spinel MnFe2O4 (Fd-3m) by optB86b-vdW+U => total magnetic moment per atom 0.7 μ_B/atom [experimental value: saturation moment per atom 0.693 μB (spinel)]
NiSb (P63/mmc), on the lattice of PdSb by PBE => total magnetic moment per atom 0.0 μ_B/atom
Sr3MnSb2O9 (P63/mmc) by r2SCAN => total magnetic moment per atom 0.3 μ_B/atom
La3PrO4Cl4 (I4mm) by PBE => total magnetic moment per atom 0.2 μ_B/atom
Na3LiV8O16 (Pm) by r2SCAN => total magnetic moment per atom 0.4 μ_B/atom
MnCoO3 (R-3) by HSE06 => total magnetic moment per atom 0.0 μ_B/atom [experimental value: saturation moment per atom 0.144 μB (ilmenite, extrapolated to 0 K and infinite field)]
IrCo (R-3m), +2.4% uniaxial strain along [0001] by optB88-vdW => total magnetic moment per atom 0.0 μ_B/atom
beta-MnO2, -0.5% biaxial strain in the (001) plane by PBEsol => total magnetic moment per atom 0.0 μ_B/atom
L12 Pd3Fe (Pm-3m) by PBE => total magnetic moment per atom 1.1 μ_B/atom [experimental value: saturation moment per atom 1.1 μB (Cu3Au type, atomically ordered, low temperature)]
alpha-Co, started as hcp by RPBE => total magnetic moment per atom 1.6 μ_B/atom [experimental value: saturation moment per atom 1.72 μB (bulk)]
AsFeNi2O6 (R3) by r2SCAN => total magnetic moment per atom 0.5 μ_B/atom
HfMo2ReS8 (P3m1) by LDA => total magnetic moment per atom 0.0 μ_B/atom